cubic Ni3Si (trinickel silicide) (space group Pm-3m), Na_i by RPBE on r²SCAN geometries (remark: not checked against measurements; it pushes an atom of Ni off its site) → solution energy of Na relative to bulk Na 5.57 eV
hexagonal TaN (tantalum nitride) (space group P-62m), bound I–vacancy pair, with the vacancy on the Ta site,, lowest-energy Ta site, I coordinated by 3 N and 1 Ta, vacancy formation energy included, I referenced to I2 gas and Ta to the pure element by PBEsol on rescaled r²SCAN geometries (remark: not checked against measurements) → energy of solution ΔE_sol (ZPE not included) 7.23 eV, solution energy including r2SCAN zero-point energy 7.25 eV
RuTi (space group Pm-3m), Hf on Ti's site, rich limits set by the pure elements or spontaneous vacancies, ignoring other compounds by PBEsol on r²SCAN geometries (remark: not checked against measurements) → dissolution energy of Hf from bulk Hf (Ru-rich) -1.23 eV, dissolution energy of Hf from bulk Hf (Ti-rich) 0.28 eV
trigonal Ni2Al3 (space group P-3m1), Si_Ni, chemical potentials bounded by the elemental phases or spontaneous vacancy formation, competing compounds not considered by PBEsol on r²SCAN geometries (remark: not checked against measurements) → dissolution energy of Si from bulk Si (Ni-rich) 1.63 eV, dissolution energy of Si from bulk Si (Al-rich) 0.08 eV
TiSi2 (space group Cmcm), Bi on Si's site, the lowest of the inequivalent sites, rich limits set by the pure elements or spontaneous vacancies, ignoring other compounds by PBEsol on r²SCAN geometries (remark: not checked against measurements) → dissolution energy of Bi from bulk Bi (Ti-rich) 2.00 eV, dissolution energy of Bi from bulk Bi (Si-rich) 3.01 eV
tetragonal NbAl3 (niobium trialuminide) (space group I4/mmm), Ca_Nb by RPBE on r²SCAN geometries (remark: not checked against measurements) → Ca impurity formation energy, referenced to bulk Ca and bulk Nb 2.50 eV
trigonal Ta2C (tantalum hemicarbide) (space group P-3m1), Re_i by r2SCAN (remark: not checked against measurements) → solution energy of Re relative to bulk Re 7.49 eV
cubic NbC (niobium carbide) (space group Fm-3m), B_i, energetically preferred site, surrounded by 3 C and 1 Nb, B chemical potential from rhombohedral α-B by r²SCAN+rVV10 on rescaled r²SCAN geometries (remark: not checked against measurements; the defect's cell may have distorted, which slightly raises its energy) → energy of solution ΔE_sol (ZPE not included) 3.28 eV
cubic TiC (titanium carbide) (space group Fm-3m), Ga_C by RPBE on r²SCAN geometries (remark: not checked against measurements) → dissolution energy of Ga with bulk Ga and diamond as reference states 3.58 eV
cubic HfC (hafnium carbide) (space group Fm-3m), Zn_C by RPBE on r²SCAN geometries (remark: not checked against measurements) → dissolution energy of Zn with bulk Zn and diamond as reference states 3.71 eV
cubic RuSi (ruthenium monosilicide) (space group Pm-3m), La_Ru, chemical potentials bounded by the elemental phases or spontaneous vacancy formation, competing compounds not considered by PBEsol on r²SCAN geometries (remark: not checked against measurements) → dissolution energy of La from bulk La (Ru-rich) 5.29 eV, dissolution energy of La from bulk La (Si-rich) 4.37 eV
V2AlC (space group P63/mmc), Os on Al's site by optB86b-vdW on r²SCAN geometries (remark: not checked against measurements) → Os impurity formation energy, referenced to bulk Os and bulk Al 0.79 eV
Pd2Si (space group P-62m), Cr on Pd's site, the lowest of the inequivalent sites by RPBE on r²SCAN geometries (remark: not checked against measurements) → Cr impurity formation energy, referenced to bulk Cr and bulk Pd 1.10 eV
tetragonal Mo2N (dimolybdenum nitride) (space group I41/amd), Bi_Mo by RPBE on r²SCAN geometries (remark: not checked against measurements; the host's order may not be its lowest; the perfect host can distort, which makes this less sure; may not be converged with the cell's size) → Bi impurity formation energy, referenced to bulk Bi and bulk Mo 3.66 eV
CoTi (space group Pm-3m), C trapped at a vacancy of Ti, C next to 2 Co and 4 Ti, one Co atom moved from its own site to a site of Ti, including the vacancy's formation, C taken from diamond, removed Ti referred to the pure element by PBEsol on rescaled r²SCAN geometries (remark: not checked against measurements; run without spin, though r2SCAN and PBEsol would make the crystal ferromagnetic; the whole cell distorts, so it may depend much on the cell's size; the whole cell distorts around the lone vacancy, so it may depend much on the cell's size; a site further from the vacancy may bind it more) → energy of solution ΔE_sol (ZPE not included) 0.67 eV
RuAl (space group Pm-3m), Os on Ru's site by PBEsol on r²SCAN geometries (remark: not checked against measurements) → Os impurity formation energy, referenced to bulk Os and bulk Ru 0.56 eV
tetragonal MoSi2 (molybdenum disilicide) (space group I4/mmm), vanadium-for-Mo substitution, chemical potentials bounded by the elemental phases or spontaneous vacancy formation, competing compounds not considered by optB86b-vdW on r²SCAN geometries (remark: not checked against measurements; may not be converged with the cell's size) → dissolution energy of V from bulk V (Mo-rich) 0.13 eV, dissolution energy of V from bulk V (Si-rich) -1.25 eV
Ta2AlC (space group P63/mmc), Cl trapped at a vacancy of Al, Cl next to 3 Ta, including the vacancy's formation, Cl taken from Cl2 gas, removed Al referred to the pure element by r2SCAN (remark: not checked against measurements) → energy of solution ΔE_sol (ZPE not included) 2.68 eV, solution energy E_sol including zero-point energy 2.72 eV
hexagonal MoC (molybdenum monocarbide) (space group P-6m2), Zn_C, chemical potentials bounded by the elemental phases or spontaneous vacancy formation, competing compounds not considered by PBEsol on r²SCAN geometries (remark: not checked against measurements) → dissolution energy of Zn from bulk Zn (Mo-rich) 5.25 eV, dissolution energy of Zn from bulk Zn (C-rich) 5.70 eV
orthorhombic RhSi (rhodium silicide) (space group Pnma), Cr_Si, chemical potentials bounded by the elemental phases or spontaneous vacancy formation, competing compounds not considered by PBEsol on r²SCAN geometries (remark: not checked against measurements) → dissolution energy of Cr from bulk Cr (Rh-rich) 1.56 eV, dissolution energy of Cr from bulk Cr (Si-rich) 3.33 eV
extra W atom in OSG (SiCOH) in which one quarter of the bridges are CH2, charge state +3, EF at midgap, averaged over the lowest-energy site of each cell by HSE06 on r²SCAN geometries (remark: not checked against measurements; the glass is a bond-switching model) → dissolution energy with respect to a free W atom 2.82 eV
CoSi2 (space group Fm-3m), Hf on Co's site by PBEsol on r²SCAN geometries (remark: not checked against measurements) → Hf impurity formation energy, referenced to bulk Hf and bulk Co 3.20 eV
Nb2N (space group P-31m), Pt on N's site, the lowest of the inequivalent sites, rich limits set by the pure elements or spontaneous vacancies, ignoring other compounds by optB86b-vdW on r²SCAN geometries (remark: not checked against measurements) → dissolution energy of Pt from bulk Pt (Nb-rich) 3.80 eV, dissolution energy of Pt from bulk Pt (N-rich) 6.95 eV
cubic AuAl2 (purple plague) (space group Fm-3m), Co_Au, chemical potentials bounded by the elemental phases or spontaneous vacancy formation, competing compounds not considered by PBEsol on r²SCAN geometries (remark: not checked against measurements) → dissolution energy of Co from bulk Co (Au-rich) 0.27 eV, dissolution energy of Co from bulk Co (Al-rich) -1.08 eV
TiB2 (space group P6/mmm), C trapped at a vacancy of B, C next to 3 B, including the vacancy's formation, C taken from diamond, removed B referred to the pure element by PBEsol on rescaled r²SCAN geometries (remark: not checked against measurements) → energy of solution ΔE_sol (ZPE not included) 1.36 eV
added cobalt atom in amorphous SiOₓ at x = 1.5, charge state +1, EF at midgap, averaged over the lowest-energy site of each cell by r2SCAN (remark: not checked against measurements; the glass is a bond-switching model) → solution energy referenced to bulk Co 2.69 eV, dissolution energy with respect to a free Co atom -1.94 eV
vitreous Zr2Al2O7, one N2 molecule, guest in the most stable position of one cell, its centre 2.17 Å from the nearest atom of the empty glass, nearest guest–host pair N–Zr at 2.47 Å by r²SCAN+rVV10 (remark: not checked against measurements; a learned potential made the glass; bonds of the glass change; for the intact gas, which may also react with the glass) → solution energy E_sol (gas-phase reference, negative = bound) 1.08 eV, E_sol(with ZPE) − E_sol(without ZPE) 0.08 eV
Ir atom inserted into amorphous Zr2Al2O7, charge state +3, EF at midgap, averaged over the lowest-energy site of each cell by r²SCAN+rVV10 on r²SCAN geometries (remark: not checked against measurements; a learned potential made the glass) → solution energy referenced to bulk Ir 4.04 eV, dissolution energy with respect to a free Ir atom -3.54 eV
tetragonal WSi2 (tungsten disilicide) (space group I4/mmm), Re_W, chemical potentials bounded by the elemental phases or spontaneous vacancy formation, competing compounds not considered by optB86b-vdW on r²SCAN geometries (remark: not checked against measurements; may not be converged with the cell's size) → dissolution energy of Re from bulk Re (W-rich) 0.12 eV, dissolution energy of Re from bulk Re (Si-rich) -0.81 eV
hexagonal WC (tungsten carbide) (space group P-6m2), Fe_C by RPBE on r²SCAN geometries (remark: not checked against measurements) → dissolution energy of Fe with bulk Fe and diamond as reference states 6.30 eV
tetragonal IrO2 (iridium oxide) (space group P42/mnm), Fe_i by optB86b-vdW on r²SCAN geometries (remark: not checked against measurements) → solution energy of Fe relative to bulk Fe 2.22 eV
tetragonal Ti2N (dititanium nitride) (space group P42/mnm), He_i, minimum-energy configuration, He dissolved from the elemental gas by PBEsol on rescaled r²SCAN geometries (remark: not checked against measurements) → energy of solution ΔE_sol (ZPE not included) 2.90 eV, solution energy including r2SCAN zero-point energy 2.96 eV